DFT results

| compound | case | theory | remark | result |
|---|---|---|---|---|
| dissociation of adsorbed CH₃C(CH₂)OH into adsorbed CH₃C(CH)OH and H on the Al/Co-terminated CoAl(110) surface | - | RPBE//rev-vdW-DF2 | - | activation barrier from the adsorbed reactant 0.27 eV; energy of the transition state relative to the gas-phase reactant -0.12 eV |
| reaction Me-amd* → CH3NC(CH3)NCH2* + H* on Ru(0001) | Me-amd: N,N'-dimethylacetamidinate | optB88-vdW//rev-vdW-DF2 | the same calculation in rev-vdW-DF2 missed its lab check | activation barrier from the adsorbed reactant 0.54 eV |
| H-transfer step from adsorbed CH₃CHO to the Cu(111) surface, CH₃CHO* → CH₂CHO* + H* | - | r2SCAN+rVV10//rev-vdW-DF2 | the same calculation in rev-vdW-DF2 missed its lab check | activation barrier from the adsorbed reactant 0.78 eV; energy of the transition state relative to the gas-phase reactant 0.25 eV |
| dissociation AlH(Me-amd)* → AlH* + Me-amd* on the Al/Ir-terminated IrAl(110) surface | Me-amd: N,N'-dimethylacetamidinate | optB88-vdW//rev-vdW-DF2 | the same calculation in rev-vdW-DF2 missed its lab check; a bond is so stretched that an adsorbate may be little more than its pieces | activation barrier from the adsorbed reactant 1.19 eV |
| splitting of chemisorbed CH₃CHCHC into adsorbed CH₂CHCHC and a hydrogen adatom on Al-terminated RuAl(100) | - | r2SCAN+rVV10//rev-vdW-DF2 | the same calculation in rev-vdW-DF2 missed its lab check; the barrier may be too low, as DFT didn't follow the whole path | activation barrier from the adsorbed reactant 1.40 eV |
| bond scission in adsorbed SiBr₃ yielding SiBr₂* + Br* on the Si/Ti-terminated (131) plane of the C54 polymorph of TiSi₂ (Miller indices for a < b < c) | - | rev-vdW-DF2 | this method missed its lab check; a reactant or product has no intact minimum; further bonds break past the saddle | activation barrier from the adsorbed reactant 0.08 eV |
| fragmentation of the Si(CH₃)₂(OC(CH₃)(CHC(CH₃)(O))) adsorbate into surface-bound Si(CH₃)(OC(CH₃)(CHC(CH₃)(O))) and CH₃ species on the nickel (111) surface | - | optB88-vdW//rev-vdW-DF2 | the same calculation in rev-vdW-DF2 missed its lab check | activation barrier from the adsorbed reactant 0.52 eV |
| splitting of adsorbed Ta(NH)Cl₄ into adsorbed Ta(NH)Cl₃ and one chlorine adatom on the nitrogen-terminated (101̄1) plane of epsilon-phase TaN | - | RPBE//rev-vdW-DF2 | a bond is so stretched that an adsorbate may be little more than its pieces; the path may not begin at the reactant's pose | activation barrier from the adsorbed reactant 0.07 eV |
| the reaction CH3C* → CH3* + C* on Si-terminated ZrSi2(021) (axes c < a < b) | - | RPBE//rev-vdW-DF2 | - | activation barrier from the adsorbed reactant 1.54 eV |
| dissociation of adsorbed SiClF₃ into SiF₃* and Cl* on Si-terminated t-MoSi₂(112) (tetragonal) | - | optB88-vdW//rev-vdW-DF2 | the same calculation in rev-vdW-DF2 missed its lab check | activation barrier from the adsorbed reactant 0.57 eV; energy of the transition state relative to the gas-phase reactant 0.21 eV |
| reaction SiF* → F* + Si* on Si/Ti-terminated Ti5Si3(0001) | - | rev-vdW-DF2 | this method missed its lab check; the program warned about an electronic state | activation barrier from the adsorbed reactant 0.15 eV |
| surface step SiHOC(CH₃)(CHC(CH₃)(O))* → SiOC(CH₃)(CHC(CH₃)(O))* + H* on the Rh(111) surface | - | RPBE//rev-vdW-DF2 | - | activation barrier from the adsorbed reactant 0.17 eV |
| *SiF₃CH₃ → *CH₃ + *SiF₃ on the Si-terminated (101̄2) facet of TaSi₂ | - | optB88-vdW//rev-vdW-DF2 | the same calculation in rev-vdW-DF2 missed its lab check | activation barrier from the adsorbed reactant 1.76 eV; energy of the transition state relative to the gas-phase reactant 1.36 eV |
| surface step C₂H₄(ads) → CH₂CH(ads) + H(ads) on CsCl-structured RuSi(110) with mixed Ru/Si termination | - | r2SCAN+rVV10//rev-vdW-DF2 | the same calculation in rev-vdW-DF2 missed its lab check | activation barrier from the adsorbed reactant 0.96 eV; energy of the transition state relative to the gas-phase reactant -0.12 eV |
| CH₃C(C)CH(ads) → CH₃CC(ads) + CH(ads) on γ-TiAl(110) with Al termination | - | r2SCAN+rVV10//rev-vdW-DF2 | the same calculation in rev-vdW-DF2 missed its lab check; the slab's lower magnetic state isn't used | activation barrier from the adsorbed reactant 0.48 eV |
| the reaction SiH3Cl* → SiH3* + Cl* on Si-terminated PtSi(011) (axes b < a < c) | - | r2SCAN+rVV10//rev-vdW-DF2 | the same calculation in rev-vdW-DF2 missed its lab check | activation barrier from the adsorbed reactant 0.42 eV; energy of the transition state relative to the gas-phase reactant 0.07 eV |